At the r²SCAN level, an In atom (bonded to 6 O; 3.74 Å from the defect) at an O vacancy holding two H (charge 0; as two H on metals; the missing O was bonded to 2 In, 1 Ga and 1 Zn; nearest metals Zn at 1.9 Å, Ga at 2.1 Å, In at 2.5 Å, In at 3.1 Å and In at 3.6 Å) in a-InGaZnO (In:Ga:Zn = 3:2:1) (remark: not checked against measurements; a learned potential made the glass; with the core hole its sign may differ) shows an In 1s binding energy shift in the initial-state approximation, relative to the In mean in the pristine film of -0.53 eV and an initial-state In 1s core-level shift (CLS) from the same atom's binding energy in the pristine structure of -0.20 eV.

According to LC-ωPBE-D3(BJ)/SMD//B3LYP-D4 with no outer waters, the solution equilibrium Cl^- + [CoCl5(H2O)]^2- <=> [CoCl6]^3- + H2O with water as the solvent (remark: the same calculation in ωB97M-V/SMD missed its lab check; the method's mean absolute error on like measurements is 8.8 log units; a closed shell was kept, though an open one is lower; a species may have a lower form) has a common logarithm of the equilibrium binding constant at 25 °C of -6.5.

According to r²SCAN, an added Li atom in a-ZnSnO3 (+1 charge state, average over supercells) (remark: a learned potential made the glass) has a Bader charge of Li at the start of migration of 0.91 e, a total magnetic moment in the initial state of migration of 0 μ_B, a nearest-neighbor distance of Li in the initial state of migration of 1.91 Å and a strain energy of the glass in the initial state of migration of 0.64 eV.

According to RPBE on rescaled r2SCAN geometries, an unsupported 1.17-nm-thick nanosheet with (110) faces, made of Nb (space group No. 229) (5 atomic layers thick, [1-1-1] transport direction, T = 300 K) (remark: not checked against measurements) has a ballistic conductance per unit width of 20.5 G₀/nm, a Sharvin conductance per unit area of 1.34 ×10¹⁵ S/m², a ballistic conductance per unit area relative to bulk of 0.732 and a relative conductivity σ/σ_bulk (constant-τ approximation, same τ for both) of 0.605.

At the HSE06 level, monoclinic P21/c HfO2 co-doped with In (12.5%) and Ta (12.5%) on the cation sublattice (fully relaxed Hf24In4Ta4O64 supercell, one special quasi-random structure) shows a mean static relative permittivity at constant strain of 18.1, a smallest principal component of the clamped static dielectric tensor of 14.9, a middle eigenvalue of the static dielectric tensor at fixed strain of 18.9 and a largest principal static dielectric constant at fixed strain of 20.5.

According to harmonic transition-state theory on r2SCAN+rVV10//rev-vdW-DF2, Al(N(CH3)2)3Br* → Al(N(CH3)2)2Br* + N(CH3)2* on the Al-terminated Al3Ti(110) surface (remark: the same calculation in rev-vdW-DF2 missed its lab check on barriers) has a log10 of the forward rate constant in s⁻¹ at 200 °C of 8.5, a log10 of the forward rate constant in s⁻¹ at 300 °C of 9.3, a log10 of the forward rate constant in s⁻¹ at 400 °C of 9.9 and a log10 k_b (s⁻¹ per site, unit coverages) at 300 °C of -0.7.

According to rev-vdW-DF2, SiH3 on Si-terminated MnP-type RhSi(011), axes b < a < c (remark: some starts fell apart, so it may be short-lived) has a net charge of the adsorbed species by Bader analysis of 0.22 e, a work function change upon adsorption at one adsorbate per 1.58 nm² of -0.07 eV and a highest-frequency harmonic mode of the adsorbate of 2130 cm^-1.

At the scalar-relativistic Hartree-Fock level, the Ni + Cu system (two neutral atoms in free space) (spin-polarized (unrestricted), lowest state found) (remark: unlike r2SCAN's) shows a N_α − N_β at R = 1.6 Å of 3, a N_α − N_β at R = 1.8 Å of 3 and a N_α − N_β at R = 2 Å of 3.

According to r2SCAN-D4//ωB97X-D3(BJ), gaseous Hhfac (name: hexafluoroacetylacetone (enol)) (remark: this method's mean absolute error is over its lab check's limit) has an ionization energy without geometry relaxation of 10.47 eV and an EA_ad of 1.83 eV.

At the RPBE-D3//r2SCAN+rVV10 level, TaCl5 on fluorinated α-Al2O3(0001), bridging F density 15.3 × 10¹⁴ cm⁻² (undissociated, 0.73 molecules/nm²) (remark: not checked against measurements) shows an E_slab+ads − E_slab − E_ads,free of -0.39 eV.

According to ωB97M-V//ωB97X-D3(BJ), the gas-phase dissociative ionization e⁻ + Zn(NEt2)2 → Zn(NEt2) + NEt2⁺ (rearranged) + 2 e⁻ (remark: not checked against measurements) has a thermochemical threshold at 0 K of 8.24 eV.

At the harmonic transition-state theory on optB88-vdW//rev-vdW-DF2 level, Ir(C2H4)* dissociation into Ir* and C2H4* on I-precovered Ir(111) (3.9 I/nm²) (slab cell with a surface area of 1.03 nm²) (remark: the same calculation in rev-vdW-DF2 missed its lab check on clean surfaces' barriers; DFT didn't follow the whole path) shows a log10 of the forward rate constant in s⁻¹ at 200 °C of -0.7, a log10 of the forward rate constant in s⁻¹ at 300 °C of 1.6, a log10 of the forward rate constant in s⁻¹ at 400 °C of 3.2 and a log10 k_b (s⁻¹ per site, unit coverages) at 300 °C of 6.4.